First-principles data

r²SCAN run on Ta2Rh5Al (space group Pbam) finished: ε_2 at 3 eV excluding the intraband (Drude) term = 32, ε_2 at 5 eV excluding the intraband (Drude) term = 11
r²SCAN run on Pd6Au5In (space group Cmmm) finished: ε_2 at 3 eV excluding the intraband (Drude) term = 9.6, ε_2 at 5 eV excluding the intraband (Drude) term = 5.1
r²SCAN run on Ti3Se3S (space group P6_3/m) finished: ε_2 at 0.5 eV excluding the intraband (Drude) term = 37, ε_2 at 0.75 eV excluding the intraband (Drude) term = 30, ε_2 at 1 eV excluding the intraband (Drude) term = 36, ε_2 at 1.25 eV excluding the intraband (Drude) term = 12, ε_2 at 1.5 eV excluding the intraband (Drude) term = 10, ε_2 at 2 eV excluding the intraband (Drude) term = 7.9
r²SCAN run on Y4MgZn2Al (space group R-3m) finished: ε_2 at 3 eV excluding the intraband (Drude) term = 13, ε_2 at 5 eV excluding the intraband (Drude) term = 4.5
r²SCAN run on LaIn8 (space group I4/mmm) finished: ε_2 at 0.5 eV excluding the intraband (Drude) term = 147, ε_2 at 0.75 eV excluding the intraband (Drude) term = 101, ε_2 at 1 eV excluding the intraband (Drude) term = 83, ε_2 at 1.25 eV excluding the intraband (Drude) term = 75, ε_2 at 1.5 eV excluding the intraband (Drude) term = 55, ε_2 at 2 eV excluding the intraband (Drude) term = 26
r²SCAN run on La8CoIr2 (space group C2/m) finished: ε_2 at 0.5 eV excluding the intraband (Drude) term = 83, ε_2 at 0.75 eV excluding the intraband (Drude) term = 49, ε_2 at 1 eV excluding the intraband (Drude) term = 39, ε_2 at 1.25 eV excluding the intraband (Drude) term = 33, ε_2 at 1.5 eV excluding the intraband (Drude) term = 28, ε_2 at 2 eV excluding the intraband (Drude) term = 19
r²SCAN run on CaLa4N4 (space group I4/m) finished: ε_2 at 3 eV excluding the intraband (Drude) term = 7.0, ε_2 at 5 eV excluding the intraband (Drude) term = 6.0
r²SCAN run on Ba3In2Si2 (space group Immm) finished: ε_2 at 0.5 eV excluding the intraband (Drude) term = 7.8, ε_2 at 0.75 eV excluding the intraband (Drude) term = 8.1, ε_2 at 1 eV excluding the intraband (Drude) term = 11, ε_2 at 1.25 eV excluding the intraband (Drude) term = 11, ε_2 at 1.5 eV excluding the intraband (Drude) term = 11, ε_2 at 2 eV excluding the intraband (Drude) term = 13
r²SCAN run on BaMg2Zn3 (space group Cmcm) finished: ε_2 at 3 eV excluding the intraband (Drude) term = 8.1, ε_2 at 5 eV excluding the intraband (Drude) term = 2.7
r²SCAN run on MgZr2Rh (space group P4mm) finished: ε_2 at 0.5 eV excluding the intraband (Drude) term = 51, ε_2 at 0.75 eV excluding the intraband (Drude) term = 48, ε_2 at 1 eV excluding the intraband (Drude) term = 42, ε_2 at 1.25 eV excluding the intraband (Drude) term = 41, ε_2 at 1.5 eV excluding the intraband (Drude) term = 36, ε_2 at 2 eV excluding the intraband (Drude) term = 19
r²SCAN run on ZrAgB (space group P-3m1) finished: ε_2 at 0.5 eV excluding the intraband (Drude) term = 132, ε_2 at 0.75 eV excluding the intraband (Drude) term = 65, ε_2 at 1 eV excluding the intraband (Drude) term = 32, ε_2 at 1.25 eV excluding the intraband (Drude) term = 29, ε_2 at 1.5 eV excluding the intraband (Drude) term = 27, ε_2 at 2 eV excluding the intraband (Drude) term = 14
r²SCAN+rVV10 run on BaGaBi3 (space group Pmn21) finished: ε_2 at 0.5 eV excluding the intraband (Drude) term = 62, ε_2 at 0.75 eV excluding the intraband (Drude) term = 59, ε_2 at 1 eV excluding the intraband (Drude) term = 37, ε_2 at 1.25 eV excluding the intraband (Drude) term = 30, ε_2 at 1.5 eV excluding the intraband (Drude) term = 26, ε_2 at 2 eV excluding the intraband (Drude) term = 15
r²SCAN run on ErPd2Sn (space group Fm-3m) finished: ε_2 at 3 eV excluding the intraband (Drude) term = 6.0, ε_2 at 5 eV excluding the intraband (Drude) term = 10
r²SCAN run on Hf6ZnIn5 (space group Cmmm) finished: ε_2 at 0.5 eV excluding the intraband (Drude) term = 39, ε_2 at 0.75 eV excluding the intraband (Drude) term = 29, ε_2 at 1 eV excluding the intraband (Drude) term = 18, ε_2 at 1.25 eV excluding the intraband (Drude) term = 15, ε_2 at 1.5 eV excluding the intraband (Drude) term = 17, ε_2 at 2 eV excluding the intraband (Drude) term = 16
r²SCAN run on TaMoPt6 (space group Pmm2) finished: ε_2 at 0.5 eV excluding the intraband (Drude) term = 47, ε_2 at 0.75 eV excluding the intraband (Drude) term = 46, ε_2 at 1 eV excluding the intraband (Drude) term = 44, ε_2 at 1.25 eV excluding the intraband (Drude) term = 41, ε_2 at 1.5 eV excluding the intraband (Drude) term = 38, ε_2 at 2 eV excluding the intraband (Drude) term = 33
r²SCAN run on Ca2Ag12Ga5 (space group R-3m) finished: ε_2 at 0.5 eV excluding the intraband (Drude) term = 99, ε_2 at 0.75 eV excluding the intraband (Drude) term = 119, ε_2 at 1 eV excluding the intraband (Drude) term = 71, ε_2 at 1.25 eV excluding the intraband (Drude) term = 43, ε_2 at 1.5 eV excluding the intraband (Drude) term = 26, ε_2 at 2 eV excluding the intraband (Drude) term = 13
r²SCAN+U run on Ba2CuOsO6 (space group I4/mmm) finished: ε_2 at 0.5 eV excluding the intraband (Drude) term = 1.7, ε_2 at 0.75 eV excluding the intraband (Drude) term = 0.09, ε_2 at 1 eV excluding the intraband (Drude) term = 0.01, ε_2 at 1.25 eV excluding the intraband (Drude) term = 0.01, ε_2 at 1.5 eV excluding the intraband (Drude) term = 0.08, ε_2 at 2 eV excluding the intraband (Drude) term = 1.2
r²SCAN+rVV10 run on Ag3SnSe2S2 (space group C2) finished: ε_2 at 0.5 eV excluding the intraband (Drude) term = 16, ε_2 at 0.75 eV excluding the intraband (Drude) term = 9.0, ε_2 at 1 eV excluding the intraband (Drude) term = 4.2, ε_2 at 1.25 eV excluding the intraband (Drude) term = 2.1, ε_2 at 1.5 eV excluding the intraband (Drude) term = 1.1, ε_2 at 2 eV excluding the intraband (Drude) term = 2.4
r²SCAN run on CaNi5Ga7 (space group Imm2) finished: ε_2 at 0.5 eV excluding the intraband (Drude) term = 94, ε_2 at 0.75 eV excluding the intraband (Drude) term = 64, ε_2 at 1 eV excluding the intraband (Drude) term = 47, ε_2 at 1.25 eV excluding the intraband (Drude) term = 35, ε_2 at 1.5 eV excluding the intraband (Drude) term = 25, ε_2 at 2 eV excluding the intraband (Drude) term = 14
r²SCAN run on V3CrB4 (space group Pmm2) finished: ε_2 at 0.5 eV excluding the intraband (Drude) term = 52, ε_2 at 0.75 eV excluding the intraband (Drude) term = 39, ε_2 at 1 eV excluding the intraband (Drude) term = 38, ε_2 at 1.25 eV excluding the intraband (Drude) term = 36, ε_2 at 1.5 eV excluding the intraband (Drude) term = 31, ε_2 at 2 eV excluding the intraband (Drude) term = 21
r²SCAN run on LiMgPd2Al2 (space group P-3m1) finished: ε_2 at 3 eV excluding the intraband (Drude) term = 12, ε_2 at 5 eV excluding the intraband (Drude) term = 5.9
r²SCAN run on Sc4AlGeN2 (space group P-6m2) finished: ε_2 at 0.5 eV excluding the intraband (Drude) term = 28, ε_2 at 0.75 eV excluding the intraband (Drude) term = 25, ε_2 at 1 eV excluding the intraband (Drude) term = 28, ε_2 at 1.25 eV excluding the intraband (Drude) term = 33, ε_2 at 1.5 eV excluding the intraband (Drude) term = 17, ε_2 at 2 eV excluding the intraband (Drude) term = 11
r²SCAN run on Rh2ZnAl (space group Pmma) finished: ε_2 at 3 eV excluding the intraband (Drude) term = 12, ε_2 at 5 eV excluding the intraband (Drude) term = 4.1
r²SCAN run on YPd2In3 (space group Immm) finished: ε_2 at 3 eV excluding the intraband (Drude) term = 12, ε_2 at 5 eV excluding the intraband (Drude) term = 5.9
r²SCAN+rVV10 run on Ge3Te4 (space group R-3m) finished: ε_2 at 3 eV excluding the intraband (Drude) term = 29, ε_2 at 5 eV excluding the intraband (Drude) term = 3.7
r²SCAN run on Sc3NiGa3 (space group C2/m) finished: ε_2 at 3 eV excluding the intraband (Drude) term = 10, ε_2 at 5 eV excluding the intraband (Drude) term = 10
r²SCAN run on ZrPt4Zn3 (space group Pmma) finished: ε_2 at 0.5 eV excluding the intraband (Drude) term = 30, ε_2 at 0.75 eV excluding the intraband (Drude) term = 34, ε_2 at 1 eV excluding the intraband (Drude) term = 38, ε_2 at 1.25 eV excluding the intraband (Drude) term = 46, ε_2 at 1.5 eV excluding the intraband (Drude) term = 33, ε_2 at 2 eV excluding the intraband (Drude) term = 19
r²SCAN run on Sc2CoNi (space group P4/mmm) finished: ε_2 at 3 eV excluding the intraband (Drude) term = 13, ε_2 at 5 eV excluding the intraband (Drude) term = 9.3
r²SCAN run on BaMgAg2 (space group Pmmn) finished: ε_2 at 0.5 eV excluding the intraband (Drude) term = 39, ε_2 at 0.75 eV excluding the intraband (Drude) term = 26, ε_2 at 1 eV excluding the intraband (Drude) term = 27, ε_2 at 1.25 eV excluding the intraband (Drude) term = 21, ε_2 at 1.5 eV excluding the intraband (Drude) term = 18, ε_2 at 2 eV excluding the intraband (Drude) term = 9.0
r²SCAN run on RhIr2Sn4 (space group R-3m) finished: ε_2 at 3 eV excluding the intraband (Drude) term = 14, ε_2 at 5 eV excluding the intraband (Drude) term = 10
r²SCAN run on NdCoSi3 (space group I4mm) finished: ε_2 at 3 eV excluding the intraband (Drude) term = 17, ε_2 at 5 eV excluding the intraband (Drude) term = 13
r²SCAN run on LaSc2Zn9 (space group R-3m) finished: ε_2 at 3 eV excluding the intraband (Drude) term = 13, ε_2 at 5 eV excluding the intraband (Drude) term = 12